Computed values

Q: What does r2SCAN give for the (110) surface of BeZnSi2P4 [I-4]?
A: The surface energy is 1.08 J/m².

Task: estimate the r2SCAN result for the (001) surface of La$_{5}$Sn$_{4}$ [Pnma] (remark: perhaps lowered by a distortion).
Answer: surface energy 0.84 J/m²